Calculated properties

methylated a-SiO2 representing SiOCH, with surface densities of 2.8 nm⁻² for Si-CH3 and 1.4 nm⁻² for OH, reaction O-H* + SiMe(NMe2)3 → O-SiMe(NMe2)2* + HNMe2 (SiMe(NMe2)3 = tris(dimethylamino)(methyl)silane), cell footprint 1.45 nm² / r2SCAN+rVV10 (remark: one patch of a glass that a learned potential made; the slab may have a lower form) / QTAIM charge of the reacting O atom at the transition state: -1.60 e / QTAIM charge of the reacting H atom at the transition state: 0.48 e / QTAIM charge of the reacting Si atom at the transition state: 3.11 e / QTAIM charge of the reacting N atom at the transition state: -1.34 e